gaseous RuOBr⁺, singlet, cation of: bromooxoruthenium
functional: PBE0-D3(BJ)//ωB97X-D3(BJ)
remark: a ground state's spin is unsure
E(triplet) − E(singlet): 0.29 eV
quintet-state electronic energy relative to the singlet state: 0.17 eV

gaseous MoO2(OiPr)⁻, singlet, anion of: isopropoxodioxomolybdenum
functional: PBE0-D3(BJ)//ωB97X-D3(BJ)
E(triplet) − E(singlet): 0.12 eV